Simulation summary

At the DFT-PBEsol level, Mg3SeTe2 (space group P3m1) (remark: doubtful) shows a lattice constant c of 21.77 Å.
According to DFT-r2SCAN, GeSi2O6 (space group C2) (+1.5% biaxial strain in the (100) plane) has a calculated smallest direct gap of 5.220 eV.
At the PBE+D3(BJ) level, rhombohedral AgNSe3 (space group R3c, #161) (remark: doubtful) shows a density of states within about 0.2 eV of the Fermi level of 0.403 states/eV per atom.
According to SevenNet-l3i5 (machine-learned potential), trigonal Hf3TiSe4Te4 (space group P3m1, #156) (remark: doubtful: it includes the strain energy of another functional's geometry) has a formation energy of -1.04 eV per atom.